Calculated properties

HoTeO3Cl [Pnma] | HSE06 | optical permittivity ε_opt: 3.25 | refractive index: 1.80 | birefringence δ: 0.083 | below-gap reflectance: 0.082 | α_el: 11.8 Å³ per formula unit
CoBO3 [R-3c], at 300 K | r2SCAN+U | a-axis κ_ph within one 100 nm crystallite: 33 W/(m K) | κ_L along b in a single 100 nm grain: 33 W/(m K) | κ_L ∥ c (within one 100 nm grain): 34 W/(m K)
HgCd3Te4 [P-43m], holes | HSE06+SOC | maximum S²σ/τ at 300 K: 5.4 ×10¹⁰ W/(m K² s) | maximum S²σ/τ at 600 K: 15 ×10¹⁰ W/(m K² s) | maximum S²σ/τ at 900 K: 30 ×10¹⁰ W/(m K² s)
Al2SrSe4 [Cccm], at 600 K | r2SCAN+rVV10 | phononic part of the thermal conductivity for heat flow along the crystallographic a axis: 2.2 W/(m K) | κ_lat (b axis): 1.0 W/(m K) | κ_L along c: 0.93 W/(m K)
GeAsTe [Pnna], at 300 K | r2SCAN+rVV10 | frequency at 50% cumulative lattice thermal conductivity: 28 cm⁻¹ | frequency at 90% cumulative lattice thermal conductivity: 82 cm⁻¹
ordered Ba0.5Sr0.5Te0.5S0.5 [R3m] | r2SCAN (remark: signs depend on the cell's orientation) | SHG coefficient d33: 2.52 pm/V | SHG coefficient d22: 1.93 pm/V | SHG coefficient d31: -1.31 pm/V
Sr2InAlO5 [Cmc21] | r2SCAN | highest infrared-active longitudinal optical mode frequency: 812 cm⁻¹
CrAlMgO4 [Imma] | r2SCAN+U | mean Mg on-site force constant: 214 N/m | mean Al on-site force constant: 308 N/m | mean Cr on-site force constant: 412 N/m | mean O on-site force constant: 261 N/m